| Compound | Space group | Case | Method | Remark | Result |
|---|---|---|---|---|---|
| reaction H2* → 2 H* on Si-terminated C54-TiSi2(111) precovered with 17.6 H per nm² | - | cell cross-section 1.36 nm^2 | harmonic transition-state theory on optB88-vdW//rev-vdW-DF2 | the same calculation in rev-vdW-DF2 missed its lab check on clean surfaces' barriers; the surface itself rearranges; the layer has a lower arrangement that the search missed; the barrier may be too high, as the path starts above the reactants' lowest state; the layer rearranges into a higher form than its reference, and a lower one may exist; the search may have missed a lower arrangement of the layer; may include a further rebuilding of the surface; DFT didn't follow the whole path | log10 k_f(200 °C) in s⁻¹ 4.8; log10 k_f(300 °C) in s⁻¹ 5.9; log10 k_f(400 °C) in s⁻¹ 6.7; log10 of the reverse rate constant in s⁻¹ at 300 °C, per site at unit coverages 6.8 |
| short-circuited capacitor of tetragonal P4mm PbTiO₃ (001) between a SrO-terminated SrRuO₃(001) bottom electrode and an Al(001) top electrode | - | 17-cation-plane film with TiO₂ terminations, cubic-perovskite SrRuO₃ and fcc Al matched to the film in-plane lattice, sharp interfaces, single domain, P pointing toward the bottom interface | TASK on r²SCAN+rVV10 geometries | the same calculation in HSE06 missed its lab check; an electrode reconstructed; carriers spilled into the film in r2SCAN+rVV10, so barriers and fields reflect a pinned band edge, not the interface | φ_Bn at the interface where P points from the electrode into the film -0.11 eV; Φ_n (P pointing toward the interface) -0.13 eV; hole barrier height for polarization directed away from the interface 2.62 eV; p-type SBH (polarization into the interface) 2.64 eV |
| hydroxylated monoclinic HfO2(-111), with 2.3 terminal OH and 2.3 bridging OH per nm² | - | band of the Hf-O stretch of OH bonded to Hf (one mode per cell) at the reacting site after the step O-H* + RuCp2 → O-Ru(C5H5)* + CpH, 1.3 nm² cell | rev-vdW-DF2 | the product may have lower forms | average length of the stretching bonds 2.041 Å |
| aqueous cleavage of the Si-O bond of Si(OH)3-OC2H5 (a cluster model of deposited SiO2) by HF with H3O⁺ | - | 3 additional explicit water molecules, 1 M preassociated etchant, associative pathway | r²SCAN-D4/SMD//B3LYP-D4 | this method missed its lab check; the change with temperature is unreliable | log10 k (Eyring, per bond, k in s⁻¹, 80 °C, 1 M preassociated etchant) 3.0 |
| amorphous In-Ga-Zn-O (In:Ga:Zn = 1:3:6) | - | O atom (bonded to 4 Zn; 2.97 Å from the defect) at an O vacancy holding one H (charge +1; as H on metal; the missing O was bonded to 1 Ga and 2 Zn; nearest metals Zn at 1.8 Å, Ga at 1.8 Å, Ga at 2.8 Å, Zn at 2.9 Å and Zn at 3.4 Å) | DFT (r2SCAN) | such values missed their lab check; a learned potential made the glass; the sign means little, as η is near 1 | C_Q(¹⁷O) 1.10 MHz; electric-field-gradient (EFG) asymmetry η 0.93 |
| SiO₂ (amorphous, OH coverage 4.1 nm⁻²) | - | reaction O-H* + O-Ta(NtBu)(NMe2)2* → (O)2Ta(NtBu)(NMe2)* + HNMe2 (later ligand exchange; following O-H* + Ta(NtBu)(NMe2)3 → O-Ta(NtBu)(NMe2)2* + HNMe2; the grafted Ta is bonded to one O of the surface), slab area 1.45 nm² per cell | rev-vdW-DF2//r²SCAN+rVV10 | r2SCAN+rVV10 missed its lab check on barriers; may be largely strain; one patch of a glass that a learned potential made | barrier height ΔE‡ 0.36 eV; ΔE‡_rev (adsorbed products → TS) 0.74 eV; overall E_a (max. rise from any state to a later state, incl. desorption) 0.79 eV |
| hydroxyl-covered (0001) facet of hexagonal-phase La₂O₃ (10.0 OH/nm²) | - | band of the O-H stretch of OH bonded to three La (one mode per cell) at the reacting site after the step O-H* + O-HfCl3* → (O)2HfCl2* + HCl (earlier: HfCl4 binds at O-H and loses Cl as HCl), supercell cross-section 1.2 nm² | r²SCAN+rVV10 | not checked against measurements; one of several forms of this termination; the product may have lower forms | per-cell infrared absorption intensity for light polarized normal to the surface 18 km/mol |
| amorphous In-Ga-Zn-O (In:Ga:Zn = 10:1:1) | - | O atom (bonded to 2 In, 1 Ga and 1 Zn; to 3 In and 1 Ga without the defect; 2.18 Å from the defect) at an O vacancy (charge 0; the missing O was bonded to 2 Ga and 1 Zn; nearest metals Ga at 1.5 Å, Ga at 1.7 Å, Zn at 2.1 Å, Ga at 3.2 Å and In at 3.5 Å) | LAK on r²SCAN geometries | such values missed their lab check; a learned potential made the glass; it may ionize in a larger cell | C_Q(¹⁷O) 2.64 MHz |
| substrate-free ultrathin film of anatase-type TiO₂ (parent space group I41/amd, (101) orientation, 6 cation layers) | - | 2×1 cell, bare, La–F codoped (1 La for Ti, 1 F for O) per 39 Å² cell, dopants in the outermost cation layer | r²SCAN+rVV10 | not checked against measurements; the k-mesh can miss a band edge | vacuum level on the side nearer the dopants minus the valence band edge energy 5.62 eV; IP (far surface) 7.65 eV; electron affinity of the surface near the dopants 3.02 eV; electron affinity (EA) at the face farther from the dopants 5.05 eV; computed band gap (counting any surface states) 2.60 eV |
| intermediate of the gas-phase ligand exchange Hf(N(CH3)2)3Cp + AlCl3 → Hf(N(CH3)2)2CpCl + Al(N(CH3)2)Cl2 | - | S = 0, old bonds retained and new bonds formed, not on the reaction path | PW6B95-D3(BJ)//ωB97X-D3(BJ) | not checked against measurements | relative enthalpy at 298 K (vs. separated reactants) -199.4 kJ mol⁻¹ |
| zinc-blende GaAs | F-43m | Be on Ga's site next to a vacancy of As, net spin 1 μB at charge -1 and 0 μB at charge -2 | DFT (r2SCAN) | one charge is never the lowest (negative U); the pair isn't bound at some charges; one vibration describes it poorly; such barriers missed their lab check, and real ones can be far lower | classical activation energy for electron capture at charge -1, from the CC diagram 0.09 eV; Marcus activation energy for electron capture by the defect in charge state -1 0.06 eV; Marcus-theory energy barrier to hole capture, initial charge -2 0.13 eV |
| Ru(0001) covered by a quarter monolayer of hcp-hollow O in a (2×2) structure | - | band of the rock of CH3 bonded to Si (the highest in wavenumber of 3 such; 3 modes per cell) at the reacting site after the step SiMe3(NMe2) → SiMe3* + NMe2*, supercell cross-section 1.0 nm² | r²SCAN+rVV10 | such values missed their lab check in r2SCAN+rVV10; the product may have lower forms | lowest harmonic frequency in the band 846 1/cm; harmonic vibrational frequency of the band's highest mode 856 1/cm |
| SrTiO₃ in the cubic Pm-3m structure with 12.5% of the Ti atoms replaced by Ce (2.1×10²¹ cm⁻³) | - | non-SOC calculation, ordered array of neutral impurities, host at its undoped r2SCAN lattice constants | LAK on r²SCAN geometries | the same calculation in HSE06 missed its lab check; forms that distort the whole host were lower; other states lie between the host-like edges | computed doping-induced band gap change between the host-like band edges 0.168 eV |
| amorphous In-Ga-Zn oxide (In:Ga:Zn = 5:1:6) | - | O atom (of a hydroxyl; neighbours Zn at 2.04 Å (which has 4 O), Zn at 2.22 Å (5 O), In at 2.52 Å (6 O); H at 0.970 Å; 0.97 Å from the defect) at interstitial H (charge +1; as a hydroxyl; nearest metals Zn at 2.4 Å, Ga at 2.6 Å, Zn at 2.6 Å, Zn at 2.7 Å and In at 2.8 Å) | r²SCAN with a full core hole | such values missed their lab check; a learned potential made the glass | O K-edge absorption onset shift relative to the same atom without the defect 1.79 eV; centre-of-gravity shift of the O K-edge absorption spectrum with respect to the same atom in the defect-free cell 0.70 eV |
| Ru(Me-amd)2(CO)2 adsorbed on Ru/Si-terminated CsCl-type RuSi(110) | - | Me-amd: N,N'-dimethylacetamidinate | rev-vdW-DF2 | - | minimum Ru-Ru bond length between adsorbate and surface 3.03 Å; shortest N–Ru bond length between adsorbate and surface 2.29 Å; shortest C–Ru bond length between adsorbate and surface 1.97 Å; longest C–C bond in the adsorbed species 1.50 Å |
| rocksalt magnesia | - | Au atom occupying a Mg lattice site, total magnetization (μB): 1 for q = +2, 2 for q = +1 | hybrid DFT (HSE06) | the spin is unsure; such barriers missed their lab check, and real ones can be far lower | classical activation energy for electron capture at charge +2, from the CC diagram 1.83 eV; Marcus activation energy for electron capture by the defect in charge state +2 2.22 eV; classical h⁺ capture barrier (CCD curve crossing, q_initial = +1) 0.00 eV; Marcus-theory energy barrier to hole capture, initial charge +1 0.00 eV |
| substitutional Ti on the Al sublattice at the Al₃Sc(111)/N-terminated wurtzite AlN(0001̄) coincidence interface | - | areal solute density 1/1.16 nm⁻², commensurate 4:13 surface cells, θ = 13.9°, ε(AlN) = 3.2%, 3.2% | DFT (r2SCAN) | not checked against measurements; an idealized interface, with no sites tried inside the AlN; the conductor would break within itself first; the fracture surfaces are metastable | fracture-surface segregation energy of a substitutional solute relative to bulk Al₃Sc, solute on the Al₃Sc side (negative if bound) -0.50 eV |
| wurtzite zinc(II) oxide | P6₃mc | Sr atom occupying a Zn lattice site, charge-neutral | DFT (r2SCAN) | - | Sr–O interatomic distance (3 closest O neighbours) 2.31 Å; longitudinal force constant Φ_L(Sr–O) for the 3 O atoms nearest to Sr 6.8 eV/Å²; d(Sr–O) for the 4th nearest O atom 2.34 Å; bond-stretching force constant k between Sr and its 4th closest O atom 5.7 eV/Å² |
| amorphous In-Ga-O with In:Ga = 1:2 | - | H atom (of a hydroxyl; nearest O at 0.984 and 1.80 Å; its O has Ga at 1.88 Å (which has 4 O), Ga at 1.91 Å (5 O)) at interstitial H (charge +1; as a hydroxyl; nearest metals Ga at 2.6 Å, Ga at 2.6 Å, Ga at 2.7 Å, Ga at 3.1 Å and In at 3.3 Å) | DFT (r2SCAN) | such values missed their lab check, which had only other elements; a learned potential made the glass; includes a lasting rearrangement of the glass | ²H NMR quadrupolar coupling parameter C_Q 0.232 MHz; electric-field-gradient (EFG) asymmetry η 0.08 |
| amorphous In-Ga-Zn-O (In:Ga:Zn = 2:3:1) | - | O atom (bonded to 2 In and 1 Ga; 2.33 Å from the defect) at interstitial H (charge +1; as a hydroxyl; nearest metals Ga at 2.5 Å, In at 2.6 Å, In at 2.8 Å, In at 2.8 Å and In at 3.1 Å) | LAK on r²SCAN geometries | such values missed their lab check; a learned potential made the glass | C_Q(¹⁷O) 4.66 MHz |
| amorphous In-Ga-Zn-O (In:Ga:Zn = 3:1:1) | - | In atom (bonded to 4 O at 1.99 to 2.10 Å), no defects, quench #6 | DFT (r2SCAN) | such values missed their lab check, which had only other elements; a learned potential made the glass | ¹¹⁵In quadrupolar coupling constant C_Q -276 MHz; electric-field-gradient (EFG) asymmetry η 0.60 |
| reaction AlH2(iPr-amd)* → AlH(iPr-amd)* + H* on Al-terminated NiAl(100) | - | iPr-amd: N,N'-diisopropylacetamidinate | rev-vdW-DF2 | the barrier may be far too high, as the path may not begin at the reactant's lowest pose | stretched Al-H bond length in the TS geometry (bond breaking) 2.00 Å; abs(ν_imag) at the TS, rigid slab 568 1/cm; net adsorbate charge at the transition state from Bader analysis -2.23 e; ZPE correction to the forward barrier -0.07 eV |
| bare α-Al₂O₃(0001) slab | - | band of the antisymmetric C-H stretch of CH3 bonded to N (the lower in wavenumber of 2 such; 2 modes per cell) at the reacting site after the step SiMe2(NMe2)2 → SiMe2(NMe2)* + NMe2*, supercell cross-section 1.4 nm² | r²SCAN+rVV10 | such values missed their lab check in r2SCAN+rVV10; other bonds also changed, which the equation doesn't show; the product may have lower forms | intensity-weighted ⟨ν̃_harm⟩ 3074 1/cm; anharmonic frequency (Morse estimate) 2944 1/cm; ω_harm (D in place of H) 2280 1/cm |
| Ta(CH₃)₃(NH₂)Cl₂_ad + H_ad → Ta(CH₃)₂(NH₂)Cl₂_ad + CH₄_ad on TaN(101̄1) (ε phase, N-terminated) | - | - | harmonic transition-state theory on RPBE//rev-vdW-DF2 | a bond is so stretched that an adsorbate may be little more than its pieces; a pose with a barely broken bond is lower; the barrier may be far too high, as the path may not begin at the reactant's lowest pose; the path may not begin at the reactant's pose; no saddle, as the path falls straight to the products | log10 of the forward rate constant in site⁻¹ s⁻¹ at 200 °C and unit coverages -1.6; log10 of the forward rate constant in site⁻¹ s⁻¹ at 300 °C and unit coverages 0.9; log10 of the forward rate constant in site⁻¹ s⁻¹ at 400 °C and unit coverages 2.6 |